InAl2P3 [R3], neutral P vacancy (site 1 of 4), 48-atom cell; LDA; total magnetic moment per cell 1 Bohr magnetons; largest single-site spin moment (m_max) 0.209 Bohr magnetons
B3 LiCl, neutral lithium vacancy, 54-atom simulation cell; r²SCAN+D3(BJ); total magnetic moment per cell 1 Bohr magnetons; largest single-site spin moment (m_max) 0.164 Bohr magnetons
Ba8AgAs5 [I-4], germanium atom occupying an arsenic lattice site (site 1 of 2), doped with 5% germanium; r2SCAN; total magnetic moment per cell 1 Bohr magnetons
Y2ScAlO6 [R-3], Pb substituting for Sc, 1 in 4; PBEsol+U; total magnetic moment per cell 1 Bohr magnetons; largest single-site spin moment (m_max) 0.244 Bohr magnetons
Cs2NaInH6 [Fm-3m], strontium atom occupying a cesium lattice site, substitution level 1/8; LDA (remark: doubtful); total magnetic moment per cell 0.000 Bohr magnetons; largest single-site spin moment (m_max) 0.000 Bohr magnetons
HfPtSi [Pnma], iron atom occupying a silicon lattice site, substitution level 1/8; r2SCAN (remark: doubtful: the moment doesn't fit the electron count, so bands are partly filled on this k-mesh); total magnetic moment per cell 2.121 Bohr magnetons; largest single-site spin moment (m_max) 2.539 Bohr magnetons
MgZn3STe3 [Amm2], neutral Mg vacancy, 32-atom cell; r²SCAN+D3(BJ)-ATM (remark: doubtful: the moment doesn't fit the electron count, so bands are partly filled on this k-mesh); total magnetic moment per cell 1.892 Bohr magnetons; largest single-site spin moment (m_max) 0.250 Bohr magnetons
MgCN2 [R-3m], Na substituting for Mg, 1 in 16; PBEsol (remark: doubtful); total magnetic moment per cell 0.352 Bohr magnetons; largest single-site spin moment (m_max) 0.007 Bohr magnetons
ordered In0.875Al0.125As0.375Sb0.625 [P3m1], neutral antimony self-interstitial, 48-atom simulation cell; PBEsol (remark: doubtful); total magnetic moment per cell 0.375 Bohr magnetons; largest single-site spin moment (m_max) 0.065 Bohr magnetons
CrGaB2O6 [R-3], neutral gallium vacancy, 40-atom simulation cell; PBEsol; total magnetic moment per cell 8.999 Bohr magnetons; largest single-site spin moment (m_max) 2.669 Bohr magnetons
Mg2FeTaO6 [R3], neutral tantalum-on-iron antisite defect, 40-atom simulation cell; PBEsol (remark: not the ground state); total magnetic moment per cell 13 Bohr magnetons; largest single-site spin moment (m_max) 3.511 Bohr magnetons
In2GaN3 [C222_1], neutral gallium vacancy, 24-atom simulation cell; BLYP; total magnetic moment per cell 2.957 Bohr magnetons; largest single-site spin moment (m_max) 0.509 Bohr magnetons
ε-InSe, tantalum atom occupying a selenium lattice site (site 2 of 2), substitution level 1/16; r2SCAN (remark: doubtful: the moment doesn't fit the electron count, so bands are partly filled on this k-mesh); total magnetic moment per cell 0.683 Bohr magnetons; largest single-site spin moment (m_max) 0.271 Bohr magnetons
YSc3In2N6 [P2/m], neutral Sc vacancy (site 1 of 2), 24-atom cell; PBEsol+SOC (remark: doubtful: the moment doesn't fit the electron count, so bands are partly filled on this k-mesh); total magnetic moment per cell 0.594 Bohr magnetons; largest single-site spin moment (m_max) 0.115 Bohr magnetons; largest orbital moment magnitude on any atom 0.001 Bohr magnetons
ordered Si0.5Ge0.5 [P-6m2], neutral germanium vacancy (site 2 of 3), 36-atom simulation cell; PBEsol (remark: doubtful); total magnetic moment per cell 0.498 Bohr magnetons; largest single-site spin moment (m_max) 0.051 Bohr magnetons
Rb4HCl3 [Cmmm], sulfur atom occupying a chlorine lattice site (site 1 of 2), substitution level 1/12; PBEsol; total magnetic moment per cell 1 Bohr magnetons; largest single-site spin moment (m_max) 0.278 Bohr magnetons
LaIn2BiTe4 [P2/m], titanium atom occupying a bismuth lattice site, substitution level 1/4; PBEsol; total magnetic moment per cell 0.951 Bohr magnetons; largest single-site spin moment (m_max) 0.785 Bohr magnetons
PbMn2Br6, iodine atom occupying a bromine lattice site (next to 3 Mn) in a sheet, substitution level 1/18; LDA; total magnetic moment per cell 30 Bohr magnetons; largest single-site spin moment (m_max) 4.784 Bohr magnetons
LiAlSe2 [I-42d], neutral aluminum vacancy, 32-atom simulation cell; PBEsol+D3(BJ); total magnetic moment per cell 1 Bohr magnetons; largest single-site spin moment (m_max) 0.603 Bohr magnetons
Li3H3N2 [Pm], neutral nitrogen self-interstitial, 32-atom simulation cell; r2SCAN; total magnetic moment per cell 1 Bohr magnetons; largest single-site spin moment (m_max) 0.383 Bohr magnetons
Ba2SrO3 [Fddd], nitrogen atom occupying an oxygen lattice site (site 1 of 2), substitution level 1/12; LDA; total magnetic moment per cell 1.002 Bohr magnetons
2H-YCuO2 [P6_3/mmc], tantalum atom occupying an yttrium lattice site, doped with 25% tantalum; r2SCAN; total magnetic moment per cell 0.000 Bohr magnetons; largest single-site spin moment (m_max) 0.000 Bohr magnetons
CsSrBi [P4/nmm], potassium atom occupying a strontium lattice site, substitution level 1/8; PBEsol (remark: doubtful); total magnetic moment per cell 0.995 Bohr magnetons
hexagonal YInO3 [P6_3cm], tantalum atom occupying an yttrium lattice site (site 2 of 2), substitution level 1/6; DD-RSH-CAM (remark: doubtful: the k-mesh, or the interpolation on it, may be too coarse); total magnetic moment per cell 0.500 Bohr magnetons; largest single-site spin moment (m_max) 0.084 Bohr magnetons
ordered CdS0.625Se0.125Te0.25 [Pmm2], manganese atom occupying a cadmium lattice site (site 1 of 6), substitution level 1/16; r2SCAN; total magnetic moment per cell 5 Bohr magnetons; largest single-site spin moment (m_max) 4.375 Bohr magnetons
NbS3-I, manganese atom occupying a niobium lattice site (site 2 of 2), substitution level 1/8; r2SCAN; total magnetic moment per cell 4 Bohr magnetons; largest single-site spin moment (m_max) 3.853 Bohr magnetons
Fe2PtNi [I4/mmm], zinc atom occupying an iron lattice site, substitution level 1/16; PBEsol (remark: doubtful); total magnetic moment per cell 47.52 Bohr magnetons
K2NiPbN6O12 [Fm-3], neutral potassium vacancy, 44-atom simulation cell; r2SCAN; total magnetic moment per cell 3 Bohr magnetons; largest single-site spin moment (m_max) 1.293 Bohr magnetons
AlNbO4 [F-43m], neutral Nb vacancy, 24-atom cell; AM05; total magnetic moment per cell 5 Bohr magnetons; largest single-site spin moment (m_max) 0.933 Bohr magnetons
argyrodite Li6PO5Br, neutral phosphorus vacancy, 52-atom simulation cell; r²SCAN+rVV10; total magnetic moment per cell 5 Bohr magnetons; largest single-site spin moment (m_max) 1.032 Bohr magnetons
RbZn2BO3Br2 [R32], Ga substituting for Zn, 1 in 8; PBEsol; total magnetic moment per cell 1 Bohr magnetons
low-pressure Mg3BN3, lutetium atom occupying a magnesium lattice site (4-fold site), substitution level 1/24; AK13 (remark: doubtful); total magnetic moment per cell 0.779 Bohr magnetons; largest single-site spin moment (m_max) 0.094 Bohr magnetons